First-principles data

| Formula | Symmetry | System | Method | Remark | Result | experiment |
|---|---|---|---|---|---|---|
| tetragonal La2GeMoO8 | I-4 | +1.6% (001) biaxial strain | r²SCAN+SOC | - | V/N 14 A^3/atom | - |
| Al2SbAs | P-4m2 | 2 + 2 superlattice | DFT (PBEsol) | - | V/N 26 A^3/atom | - |
| Sn4Te4SSe3 | Cm | - | TM | - | DOS within ~0.4 eV of EF 0.500 states/eV per atom | - |
| hexagonal Mn3Ir3CrV | P-6m2 | uniaxial [11-20] strain of +1% | HSE06 hybrid DFT | doubtful: the cell isn't fully relaxed | DOS within ~0.2 eV of EF 0.897 states/eV per atom; E(ε) − E(0) -5.192 meV/atom; uniaxial stress (tension positive) -4.107 GPa | - |
| rhombohedral Ta2CSn | R-3m | - | vdW-DF2 | - | softest optical mode frequency at q = 0 (negative if unstable) 54.55 cm^-1 | - |
| monoclinic HgSr2O2Cl2 | C2/m | +1% (001) biaxial strain | DFT (PBEsol) | without LO-TO splitting | top zone-centre optical mode 597 cm^-1 | - |
| tetragonal CdMgSe2 | I-42d | - | DFT (PBEsol) | - | V/N 27 A^3/atom | - |
| tetragonal Pt10RhIr | I4/mmm | - | r2SCAN meta-GGA | - | V/N 15 A^3/atom | - |
| monoclinic Cu2Y2Mg2As3P | Cm | - | r2SCAN meta-GGA | - | average bond length from P to its 7 closest atoms 2.737 Å; average bond length from As to its 7 closest atoms 2.698 Å | - |
| ilmenite-type calcium tin oxide | - | - | PET-OMAD-S (machine-learned potential) | - | softest optical mode frequency at q = 0 (negative if unstable) 149.7 cm^-1; lattice thermal conductivity at 300 K, averaged over x, y and z 10.52 W/mK; basal-plane (⊥ c) lattice thermal conductivity at T = 300 K 11.43 W/mK; c-axis lattice thermal conductivity at 300 K 8.690 W/mK; Tr(κL)/3 at 300 K with zero isotopic mass variance 10.68 W/mK | CaSnO3 (Pnma): thermal conductivity = 0.0327 W/(cm K) (ceramic, 318.7 K, sample density 5.08 g/cm3, water absorption 0.57%, longitudinal heat flow), thermal conductivity = 0.0333 W/(cm K) (338.6 K, specimen density 5.08 g/cm3, 0.57% water absorption) |
| tetragonal Pt5IrNb2 | I4/mmm | -3% strain along [100], no Poisson relaxation | BEEF-vdW | - | DOS within ~0.2 eV of EF 0.983 states/eV per atom; E(ε) − E(0) 20.37 meV/atom; uniaxial stress (tension positive) -14.25 GPa | - |
| hexagonal Cu2Ni3Y | P6/mmm | - | vdW-DF3-opt2 | - | DOS within ~0.2 eV of EF 0.677 states/eV per atom | - |